Computed values

AlZrCN (P4/mmm), under biaxial strain of -1.5% in the (001) plane; PBEsol; strain normal to the (001) plane 1.104 %
CaGaN (P4/nmm), under biaxial strain of +1.6% in the (001) plane; PBEsol; strain normal to the (001) plane -0.566 %
KLiTe (P4/nmm), under biaxial strain of -1.5% in the (001) plane; PBEsol; strain normal to the (001) plane 1.403 %
Ruddlesden–Popper KLaTiO$_{4}$, under biaxial strain of -1.6% in the (001) plane; r2SCAN; strain normal to the (001) plane 1.954 %
ZrTiNbN3 (I4mm), -1% biaxial strain in the (001) plane; PBE; strain normal to the (001) plane 0.483 %
CdIn$_{2}$Se$_{4}$ (I$\bar{4}$2m), under biaxial strain of -2.4% in the (001) plane; PBEsol; strain normal to the (001) plane 2.696 %
TiNi (P4/nmm), under biaxial strain of +3% in the (001) plane; PBEsol; strain normal to the (001) plane -2.652 %
In$_{2}$GaAs$_{3}$ (I$\bar{4}$m2), under biaxial strain of +1.2% in the (001) plane; PBEsol; strain normal to the (001) plane -1.294 %
SnPb2Ge3 (I-4m2), +0.75% biaxial strain in the (001) plane; PBE; strain normal to the (001) plane -0.800 %
AgCuNiSn (F$\bar{4}$3m), under biaxial strain of +1.5% in the (001) plane; PBE (remark: doubtful); strain normal to the (001) plane -2.529 %
CaPd$_{2}$As$_{2}$ (I4/mmm), under biaxial strain of -3% in the (001) plane; r2SCAN; strain normal to the (001) plane 3.439 %
Co$_{3}$NiSi$_{8}$ (I4/mmm), under biaxial strain of +2% in the (001) plane; PBE; strain normal to the (001) plane -2.206 %
Sr2TiSnO6 (I4/m), +0.5% biaxial strain in the (001) plane; PBEsol; strain normal to the (001) plane -0.347 %
ScGaP$_{2}$O$_{8}$ (P$\bar{4}$), under biaxial strain of +2% in the (001) plane; PBEsol; strain normal to the (001) plane -1.229 %
WSe$_{3}$ (P4/ncc), under biaxial strain of -1% in the (001) plane; r2SCAN+D3(BJ); strain normal to the (001) plane 1.135 %
PbFCl-type CaHBr, under biaxial strain of +1% in the (001) plane; PBE+D3(BJ); strain normal to the (001) plane -2.081 %
InBSb$_{2}$ (P$\bar{4}$m2), under biaxial strain of -1% in the (001) plane; PBE; strain normal to the (001) plane 0.794 %
CsRbClI (P4mm), under biaxial strain of -1.2% in the (001) plane; PBEsol; strain normal to the (001) plane 0.923 %
TiNbRu$_{4}$Al$_{2}$ (P4/mmm), under biaxial strain of +1% in the (001) plane; r2SCAN; strain normal to the (001) plane -0.767 %
BaAg$_{2}$Se$_{2}$ (I4/mmm), under biaxial strain of -2% in the (001) plane; PBE; strain normal to the (001) plane 1.772 %
BaSrZr$_{2}$O$_{6}$ (P4/mmm), under biaxial strain of +1% in the (001) plane; PBEsol; strain normal to the (001) plane -0.460 %
In$_{4}$GaPAs$_{4}$ (I4mm), under biaxial strain of +2.25% in the (001) plane; PBE; strain normal to the (001) plane -1.100 %
beta-MoGe$_{2}$, under biaxial strain of -0.5% in the (001) plane; PBEsol; strain normal to the (001) plane 0.249 %
YVAs$_{2}$ (P4/mmm), under biaxial strain of -3% in the (001) plane; PBEsol; strain normal to the (001) plane 0.546 %